First-principles data

Ba2MgF6 (No. 164), (10-10)-oriented surface, 19.9 Å thick layer
functional: HSE
ionization energy: 7.25 eV

Sr2CoPdN (No. 123), K_Sr center, 1 in every 12 substituted
functional: DFT-LDA
average DOS within approximately ±0.4 eV of the Fermi level: 0.495 states/eV per atom

Ca3RhIn3Ge2 (No. 189), (10-10)-oriented surface, 6.3 Å thick layer
functional: WC
remark: doubtful: it includes the strain energy of another functional's geometry
E_surf: 1.06 J/m2

Cs3RbNa2As2 (P3m1)
functional: MACE-MPA-0 (machine-learned potential)
E_form: -0.33 eV/atom

BeSe17 (No. 1)
functional: DFT-LDA
calculated width of the largest electronic gap close to EF: 0.302 eV
calculated ε(lowest unoccupied) − ε(highest occupied): 0.302 eV

Y2C2Se (No. 2), O_C center (site 2 of 2), 1 in every 12 substituted
functional: r²SCAN
average DOS within approximately ±0.4 eV of the Fermi level: 0.265 states/eV per atom

Hf3Ru2Ni (No. 123), (110)-oriented surface, 6.8 Å thick layer
functional: optPBE-vdW
electron work function: 4.38 eV

Nb6Mo5Pt (No. 71), (001)-oriented surface, 6.8 Å thick layer
functional: r²SCAN
average DOS within approximately ±0.2 eV of the Fermi level: 1.080 states/eV per atom

MgPtPd2 (No. 123), Li_Pd center, 1 in every 16 substituted
functional: r²SCAN
substitutional energy: -0.46 eV

YCo2Ga2 (No. 139)
functional: GGA-PBEsol
elastic tensor component C33: 182.7 GPa
elastic tensor component C44: 50.35 GPa
Poisson's ratio (Hill): 0.325
longitudinal wave speed cL in a polycrystal: 5.098 km s⁻¹
polycrystalline shear wave velocity: 2.597 km s⁻¹
Debye temperature ΘD from the average sound velocity: 347.0 K

CaPb2SnTe4 (No. 10)
functional: HSE
calculated width of the largest electronic gap close to EF: 0.928 eV
calculated ε(lowest unoccupied) − ε(highest occupied): 0.928 eV

Hf2Ge (I4/mcm), Sc substituting for Hf, 1 in 16
functional: MS-B86bl
remark: doubtful: it includes the strain energy of another functional's geometry
substitutional energy: 0.30 eV

SnGe4Si9 (No. 160), H_i⁰ center, 42 atoms/cell
functional: DFT-LDA
average DOS within approximately ±0.4 eV of the Fermi level: 0.093 states/eV per atom

ScIn4N5 (No. 87), (100)-oriented surface, 14.6 Å thick layer
functional: SCAN+rVV10
ionization energy: 4.55 eV

K2NiF4-type calcium orthosilicate (No. 139), (100)-oriented surface, 8.9 Å thick layer
functional: rigid-ion Morse (force field)
E_surf: 1.44 J/m2

AgZn2AlSe4 (No. 121), (100)-oriented surface, 11.5 Å thick layer
functional: r²SCAN
electron affinity χ: 4.52 eV

Na3WO3F3 (No. 146), Va_Na⁰ center (site 2 of 3), 30-atom cell, μi = μi(pure element)
functional: GGA-PBEsol
defect formation enthalpy ΔHf: 5.42 eV

Ga2AlSb3 (No. 25), Sn_Ga center (site 2 of 3), 1 in every 8 substituted
functional: HSE
calculated width of the largest electronic gap close to EF: 0.777 eV
calculated ε(lowest unoccupied) − ε(highest occupied): 0.000 eV

CsNaTlBi (No. 160), Sn_Bi center, 1 in every 8 substituted
functional: DD-r²SCANH
calculated width of the largest electronic gap close to EF: 0.270 eV
net spin magnetization integrated over the cell: 1 μB
maximum site-projected spin moment: 0.230 μB

Ta4CN3 (No. 187)
functional: HSE
average DOS within approximately ±0.2 eV of the Fermi level: 0.260 states/eV per atom

Ag15In4Sn (P4/mmm), neutral In vacancy (site 2 of 2), 40-atom cell
functional: DFT-LDA
average DOS within approximately ±0.4 eV of the Fermi level: 0.306 states/eV per atom

Ni7Ge2Si (No. 139), (100)-oriented surface, 5.4 Å thick layer
functional: r²SCAN+rVV10
calculated energy gap: 0.00 eV

Ag2In3Sn3 (No. 21)
functional: AM05
remark: doubtful: it includes the strain energy of another functional's geometry
E_form: 0.06 eV/atom

Sc10TaGe5 (No. 38), middle dopant pair
functional: DFT-LDA
average DOS within approximately ±0.4 eV of the Fermi level: 0.877 states/eV per atom

RbKSr2Bi2 (P4mm)
functional: PET-OMat-S (machine-learned potential)
atomic volume: 48.1 Å3/atom

Nb2Ti3C5 (R-3m)
functional: SG4
average DOS within approximately ±0.4 eV of the Fermi level: 0.299 states/eV per atom

Cs4KH5 (No. 166)
functional: PET-OMat-S (machine-learned potential)
polycrystalline shear modulus in the Voigt-Reuss-Hill approximation: 7.08 GPa
Young's modulus (Voigt–Reuss–Hill average): 17.14 GPa
elastic tensor component C11: 18.93 GPa
elastic tensor component C12: 5.49 GPa
elastic tensor component C13: 5.46 GPa
elastic tensor component C33: 17.96 GPa

Fe5Co3Pd2 (P4/mmm), (101) surface, 10.8 Å film
functional: HSE
average DOS within approximately ±0.2 eV of the Fermi level: 0.243 states/eV per atom
electron spin polarization in an energy window around EF: -13.17 %
maximum site-projected spin moment: 3.456 μB

Fr2MnCl4 (No. 139), Va_Mn⁰ center, 28 atoms/cell
functional: GGA-PBEsol
net spin magnetization integrated over the cell: 3.001 μB
maximum site-projected spin moment: 4.291 μB

Sr11Ca (No. 123), Sr_i⁰ center, 24-site supercell, μ_Sr at the Sr-rich limit
functional: DFT-LDA
remark: doubtful: it includes the strain energy of another functional's geometry
defect formation enthalpy ΔHf: 1.15 eV

Ti2Ir6B (P4/mmm), Fe substituting for Ir (13-fold site), 1 in 24
functional: GGA-PBEsol
average DOS within approximately ±0.4 eV of the Fermi level: 0.388 states/eV per atom
electron spin polarization in an energy window around EF: -0.84 %
net spin magnetization integrated over the cell: 0.324 μB
maximum site-projected spin moment: 0.463 μB

Sr2NiSi3 (No. 189)
functional: r²SCAN
calculated energy gap: 0.00 eV